Computed values

| crystal | case | method | remark | result |
|---|---|---|---|---|
| amorphous multicomponent oxide with In, Ga and Zn cations in a mole ratio of 2:1:2 | O vacancy holding one H (charge 0; with one electron trapped on metals) | HSE06 on r2SCAN geometries | not checked against measurements; a learned potential made the glass; such forms are almost never the stable ones; some sites may ionize in a larger cell; some sites have a separate and much higher structure than the next lower charge's | standard deviation of the whole ESR pattern from In, Ga and H hyperfine splittings (mean over 12 sites) 355.7 mT; standard deviation of the whole ESR pattern from In, Ga and H hyperfine splittings (lowest of 12 sites) 62.0 mT; standard deviation of the whole ESR pattern from In, Ga and H hyperfine splittings (highest of 12 sites) 718.4 mT; scatter (1σ) of the standard deviation of the whole ESR pattern from In, Ga and H hyperfine splittings (over 12 sites) 235.9 mT |
| amorphous Ga2O3 | O vacancy (charge +1) | LAK on r2SCAN geometries | not checked against measurements; a learned potential made the glass; such forms are almost never the stable ones; some sites may ionize in a larger cell; some sites aren't minima in HSE06 | standard deviation of the whole ESR pattern from In, Ga and H hyperfine splittings (mean over 36 sites) 111.6 mT; standard deviation of the whole ESR pattern from In, Ga and H hyperfine splittings (lowest of 36 sites) 49.2 mT; standard deviation of the whole ESR pattern from In, Ga and H hyperfine splittings (highest of 36 sites) 218.8 mT; scatter (1σ) of the standard deviation of the whole ESR pattern from In, Ga and H hyperfine splittings (over 36 sites) 41.1 mT |
| amorphous gallium-zinc oxide (1:2 Ga:Zn) | O vacancy (charge +1; the missing O was bonded to 3 Ga and 1 Zn; nearest metals Ga at 1.7 Å, Ga at 1.9 Å, Ga at 2.3 Å, Zn at 2.4 Å and Ga at 3.1 Å) | LAK on r2SCAN geometries | not checked against measurements; a learned potential made the glass; this form is never the stable one in HSE06 | standard deviation of the whole ESR pattern from In, Ga and H hyperfine splittings 35.3 mT; standard deviation of the whole ESR pattern from In, Ga and H hyperfine splittings (without the nucleus that adds most) 15.6 mT; participation ratio of the spin (as a share of a cell of about 160 atoms) 0.071 |